Si(100)-(2×1), with one Br on each dimer atom, one impact of a neutral 50 eV Ar atom, incident at 55° from the normal, on a line that passes 1.80 Å from Br 2.1 Å above the top and 1.84 Å from Br 2.1 Å above the top, slab at 0 K, depths below the host's highest atom, negative above it by r2SCAN molecular dynamics (remark: one trajectory, not a mean) → depth of the incident particle at 0.8 fs -5.67 Å, depth of the incident particle at 5 fs -5.30 Å, depth of the incident particle at 9.2 fs -4.93 Å, depth of the incident particle at 13.4 fs -4.56 Å, depth of the incident particle at 17.6 fs -4.18 Å, depth of the incident particle at 21.8 fs -3.81 Å